{"formula": "La8AsTe4S3", "sg": "R-3m", "xc": "r²SCAN+rVV10", "lanthanum 5d occupation number per atom": 2.1, "lanthanum 4f occupation number per atom": 0.2, "normalized first moment of the occupied La 4f projected density of states about E_F [eV]": -2.27, "arsenic 4s occupation number per atom": 1.4, "normalized first moment of the occupied As 4s projected density of states about E_F [eV]": -10.67, "arsenic 4p occupation number per atom": 3.7}